DFT results

Formula, Symmetry, Case, Method, Result
Cr2O8RbSc, P-3m1, "(10-10)-oriented surface, top layer O (out of CrO2), then CrO (out of CrO2) and 2 O", r2SCAN, filled surface-state position with respect to the VB maximum 0.76 eV; scalar surface stress ½ Tr f (positive if tensile) 0.0 N/m
Ca3Ga2Ge4O14, C2, "(1 0 0)-oriented surface, top layer O, then Ca", r2SCAN, filled surface-state position with respect to the VB maximum 0.85 eV; scalar surface stress ½ Tr f (positive if tensile) 0.1 N/m
FMgSbSr, P4/nmm, "(1 0 2)-oriented surface, top layer MgF, then Sb", r2SCAN, filled surface-state position with respect to the VB maximum 0.43 eV; scalar surface stress ½ Tr f (positive if tensile) 0.8 N/m
Li2SeO4·H2O, P2_1, "(0 0 1)-oriented surface, top layer H, then O", r2SCAN, filled surface-state position with respect to the VB maximum 0.17 eV; scalar surface stress ½ Tr f (positive if tensile) 0.2 N/m
BaCrF4, I4/mcm, "(1 0 1)-oriented surface, top layer half a layer of Cr, then F", r2SCAN+U, filled surface-state position with respect to the VB maximum 0.25 eV; scalar surface stress ½ Tr f (positive if tensile) -0.3 N/m
ordered Hf0.5Zr0.5O2, P2_1, "(1 0 2)-oriented surface, top layer ZrO, then HfO", r2SCAN, filled surface-state position with respect to the VB maximum 0.48 eV; scalar surface stress ½ Tr f (positive if tensile) -1.5 N/m
α-CN2Sr, -, "(1 0 0)-oriented surface, top layer N, then C", r2SCAN, filled surface-state position with respect to the VB maximum 0.16 eV; scalar surface stress ½ Tr f (positive if tensile) -0.2 N/m
melilite-type Ba2Ge2O7Zn, -, "(1 0 0)-oriented surface, top layer O, then Ba", r2SCAN, filled surface-state position with respect to the VB maximum 0.55 eV; scalar surface stress ½ Tr f (positive if tensile) 0.6 N/m
CoF4Rb2, I4/mmm, "(1 1 4)-oriented surface, top layer RbF, then half a layer of F and Co", r2SCAN+U, filled surface-state position with respect to the VB maximum 0.10 eV; scalar surface stress ½ Tr f (positive if tensile) 0.1 N/m
Cu2MoO4, Fddd, "(110) surface, ending in O over Cu2MoO2", r2SCAN, filled surface-state position with respect to the VB maximum 0.13 eV; scalar surface stress ½ Tr f (positive if tensile) -0.1 N/m
Y2SiO5, P21/c, "(100) surface, ending in O over YO", r2SCAN, filled surface-state position with respect to the VB maximum 0.37 eV; surface LUMO depth below the bulk conduction band minimum 0.34 eV; scalar surface stress ½ Tr f (positive if tensile) 1.3 N/m
H8KN3, C222_1, "(1 1 0)-oriented surface, top layer H, then H and NH3", r2SCAN+rVV10, filled surface-state position with respect to the VB maximum 0.12 eV; scalar surface stress ½ Tr f (positive if tensile) 0.3 N/m
B6Ba3O16Si2, P-1, "(1 2 1)-oriented surface, top layer O, then O and SiB2O5", r2SCAN, filled surface-state position with respect to the VB maximum 0.71 eV; surface LUMO depth below the bulk conduction band minimum 0.59 eV; scalar surface stress ½ Tr f (positive if tensile) 0.9 N/m
CeHf3O8, P-1, "(0 1 0)-oriented surface, top layer O, then O and O", r2SCAN, filled surface-state position with respect to the VB maximum 0.24 eV; surface LUMO depth below the bulk conduction band minimum 0.28 eV; scalar surface stress ½ Tr f (positive if tensile) 3.1 N/m
Cu2HgO4, I4_1/amd, "(0 0 1)-oriented surface, top layer half a layer of Hg, then 2 O", r2SCAN, filled surface-state position with respect to the VB maximum 0.19 eV; surface LUMO depth below the bulk conduction band minimum 0.21 eV; scalar surface stress ½ Tr f (positive if tensile) -0.3 N/m
GaRuSbO6, P42nm, "(110) surface, ending in 3 O over Ga2Ru2Sb2O6", r2SCAN, filled surface-state position with respect to the VB maximum 0.45 eV; surface LUMO depth below the bulk conduction band minimum 0.16 eV; scalar surface stress ½ Tr f (positive if tensile) 1.3 N/m